First-principles data

Task: estimate the B2GP-PLYP-D3(BJ)//ωB97X-D3(BJ) result for the gas-phase dissociation 4-CF3C6H4NH2 → C7H6F2N (SMILES Nc1ccc([C](F)F)cc1) + F (parent molecule: 4-(trifluoromethyl)aniline) (remark: not checked against measurements; spin-contaminated).
Answer: bond cleavage energy at 0 K 5.13 eV

Q: What does PBE0-D3(BJ)//ωB97X-D3(BJ) give for the gas-phase dissociation Ta(NEtMe)3 → Ta(NEtMe)2 + NEtMe (remark: not checked against measurements)?
A: The bond cleavage energy at 0 K is 3.53 eV.

Q: What does r2SCAN-D4//ωB97X-D3(BJ) give for the gas-phase dissociation CHI2 → CHI + I (remark: not checked against measurements; a ground state's spin is unsure)?
A: The bond cleavage energy at 0 K is 2.75 eV.

Q: What does B2GP-PLYP-D3(BJ)//ωB97X-D3(BJ) give for the gas-phase dissociation GaMe(NMe2) → Ga(NMe2) + CH3 (remark: not checked against measurements)?
A: The bond cleavage energy at 0 K is 1.06 eV.

Task: estimate the r2SCAN-D4//ωB97X-D3(BJ) result for the gas-phase dissociation BMe2(OCH2CF3) → BMe(OCH2CF3) + CH3 (remark: not checked against measurements).
Answer: bond cleavage energy at 0 K 4.09 eV

Task: estimate the ωB97M-V//ωB97X-D3(BJ) result for gas-phase Al(NH2)2 fragmentation yielding Al(NH2) and NH2 (remark: not checked against measurements).
Answer: bond cleavage energy at 0 K 2.47 eV

Task: estimate the B2GP-PLYP-D3(BJ)//ωB97X-D3(BJ) result for the gas-phase dissociation SiMeI → SiI + CH3 (remark: not checked against measurements).
Answer: bond cleavage energy at 0 K 2.94 eV

Task: estimate the ωB97M-V//ωB97X-D3(BJ) result for the gas-phase dissociation Ir(iPr-amd)(CO)2 → Ir(iPr-amd)(CO) + CO (iPr-amd: N,N'-diisopropylacetamidinato) (remark: not checked against measurements; far from the other functionals).
Answer: bond cleavage energy at 0 K 2.72 eV

Q: What does B2GP-PLYP-D3(BJ)//ωB97X-D3(BJ) give for gas-phase CoCl(NH2) fragmenting into Co(NH2) and atomic chlorine (remark: not checked against measurements; an electronic state is unsure)?
A: The bond cleavage energy at 0 K is 4.69 eV.

Q: What does B2GP-PLYP-D3(BJ)//ωB97X-D3(BJ) give for gas-phase Ti(NH2)3 fragmentation yielding Ti(NH2)2 and NH2 (remark: not checked against measurements)?
A: The bond cleavage energy at 0 K is 4.09 eV.

Q: What does PBE0-D3(BJ)//ωB97X-D3(BJ) give for gas-phase MgFCl fragmenting into MgCl and atomic fluorine (remark: not checked against measurements)?
A: The bond cleavage energy at 0 K is 5.72 eV.

Q: What does B2GP-PLYP-D3(BJ)//ωB97X-D3(BJ) give for the gas-phase dissociation SeCl(OMe) → Se(OMe) + Cl (remark: not checked against measurements)?
A: The bond cleavage energy at 0 K is 2.57 eV.